First-principles data

- SnZn$_{12}$Si$_5$O$_{24}$ [No. 1]: an optimally tuned hybrid (PBE-based) tuned amount of Fock exchange in the short range 27.5 %, Wannier function spread (tuning orbital) 0.90 Å²
- ordered Mg$_{0.8}$Zn$_{0.2}$Se [No. 156]: an optimally tuned hybrid (PBE-based) tuned amount of Fock exchange in the short range 38.9 %, Wannier function spread (tuning orbital) 2.38 Å²